Calculated properties

Ti substituting for Al at the Σ5 (210)[001] symmetric tilt grain boundary in CsCl-type NiAl (1.36 solute atoms per nm²) was studied in DFT (PBEsol) (remark: not checked against measurements), where its segregation energy relative to the equivalent site in bulk NiAl (negative if bound), most stable site equals -0.56 eV.